At the OFR2 level, AgGeSeS2 [C2/m] shows a density of states within about 0.2 eV of the Fermi energy of 0.603 states/eV per atom. At the TASK level, β-PtO2 [Pnnm] shows a calculated direct band gap of 1.137 eV. At the LDA level, ScSe2 [P-1] (remark: doubtful) shows a CBM effective mass of 0.49 mₑ. According to HSE, an In5Al(100) slab [Cmmm] (10.1 Å thick film) (remark: doubtful) has a WF of 3.80 eV. At the r²SCAN level, a neutral magnesium antisite on the gallium site (Mg(Ga)) (9-fold site) in BaMg6Ga4 [P-6m2] (33-atom cell, chemical potentials of the pure elements) shows an E_form of 1.61 eV. According to PBEsol+SOC, a Mn2Pd3Au6(001) slab [C2/m] (9.8 Å thick film) has a density of states within about 0.2 eV of the Fermi energy of 0.409 states/eV per atom, a largest local magnetic moment (spin contribution) of 4.034 Bohr magnetons and a maximum magnitude of the site-projected orbital moment of 0.020 Bohr magnetons. At the GGA-PBEsol level, an YPt2Cu(100) slab [I4/mmm] (4.1 Å thick film) shows a γ_surf of 1.66 J m-2. According to r²SCAN, the (11-20) surface of Mg4Pt2GaGe [P-6m2] (4.4 Å film) has a γ_surf of 1.11 J m-2. At the r²SCAN level, V2CGe [R3m] shows a lattice parameter along the a axis of 2.968 Å and a c of 18.39 Å. At the rVV10 level, a freestanding sheet of HfZrS2Te2 [C2/m] (3-layer slab) shows a cleaving energy of 0.39 J m-2. At the GGA-PBEsol level, Mn4ZnGaC2 [P-6m2] shows a softest optical mode frequency at q = 0 (negative if unstable) of 85.49 cm^-1. At the r²SCAN level, a silicon-for-boron substitution (Si(B)) (site 2 of 2) in Al5B2N7 [R3m] (dopant: Si, 12.5%) shows a lattice parameter along the a axis of 2.975 Å, a c of 50.81 Å, an average distance from the dopant site to its nearest neighbor of 1.756 Å and a ΔV_atom/V_atom of 1.279 %.